DFT results

HSE06 + spin-orbit coupling predicts that the In₀.₁₈₇₅Al₀.₄₃₇₅Ga₀.₃₇₅As₀.₈₁₂₅P₀.₁₈₇₅/InₓGa₁₋ₓAs (x = 0.0625) heterojunction, strained to In₀.₃₇₅Al₀.₆₂₅As (001) has an electron barrier from the first layer into the second of -0.428 eV, a hole barrier from the first layer into the second of -0.336 eV, a calculated first layer's gap of 1.58 eV and a calculated second layer's gap of 0.811 eV. HSE06 + spin-orbit coupling gives the GaN/In₀.₃₁₂₅Al₀.₂₅Ga₀.₄₃₇₅N heterojunction, strained to GaN (101̄0) an electron barrier from the first layer into the second of -0.514 eV, a calculated first layer's gap of 3.22 eV and a calculated second layer's gap of 2.66 eV.